With DFT (r2SCAN), we obtain for tetragonal Rb$_{5}$AuF$_{8}$ [I$\bar{4}$] an electric field gradient (EFG) V$_{zz}$ at gold nuclei of -16.9 ×10²¹ V/m², an EFG asymmetry parameter η at the Au site of 0.00, a size of the Au NMR quadrupolar coupling C$_{Q}$ of 223 MHz and a highest NQR transition frequency for Au of 112 MHz. With r2SCAN+rVV10, we obtain for orthorhombic CsZnAuS$_{2}$ [Cmme] an electric field gradient (EFG) V$_{zz}$ at gold nuclei of -49.9 ×10²¹ V/m², an EFG asymmetry parameter η at the Au site of 0.59, a size of the Au NMR quadrupolar coupling C$_{Q}$ of 660 MHz and a highest NQR transition frequency for Au of 348 MHz. Calculations on tetragonal BaSrCa$_{2}$Pd [P4/mmm] with DFT (r2SCAN) yield an electric field gradient (EFG) V$_{zz}$ at barium nuclei of -1.16 ×10²¹ V/m², a size of the Ba NMR quadrupolar coupling C$_{Q}$ of 6.62 MHz, a highest NQR transition frequency for Ba of 3.31 MHz and an electric field gradient (EFG) V$_{zz}$ at strontium nuclei of -8.86 ×10²¹ V/m². Calculations on Ni15PtZn4 [P4/mmm] with DFT (r2SCAN) yield an electric field gradient (EFG) V$_{zz}$ at platinum nuclei of 1.95 ×10²¹ V/m² and an EFG asymmetry parameter η at the Pt site of 0.00. Calculations on tetragonal TaV$_{2}$Pt [P4$_{2}$/mmc] with DFT (r2SCAN) yield an electric field gradient (EFG) V$_{zz}$ at platinum nuclei of -7.24 ×10²¹ V/m² and an EFG asymmetry parameter η at the Pt site of 0.03. Calculations on hexagonal La$_{6}$CuIn$_{2}$ [P$\bar{6}$2m] with DFT (r2SCAN) yield an electric field gradient (EFG) V$_{zz}$ at copper nuclei of 5.57 ×10²¹ V/m², an EFG asymmetry parameter η at the Cu site of 0.01, a size of the Cu NMR quadrupolar coupling C$_{Q}$ of 29.6 MHz, a highest NQR transition frequency for Cu of 14.8 MHz, an electric field gradient (EFG) V$_{zz}$ at indium nuclei of 15.3 ×10²¹ V/m² and an EFG asymmetry parameter η at the In site of 0.10. With r2SCAN+rVV10, we obtain for CsHgPuS3 [Cmcm] an electric field gradient (EFG) V$_{zz}$ at mercury nuclei of -26.1 ×10²¹ V/m² and an EFG asymmetry parameter η at the Hg site of 0.14. With DFT (r2SCAN), we obtain for monoclinic Ba$_{6}$PtAg$_{3}$ [P2$_{1}$/c] an electric field gradient (EFG) V$_{zz}$ at platinum nuclei of -4.55 ×10²¹ V/m² and an EFG asymmetry parameter η at the Pt site of 0.76.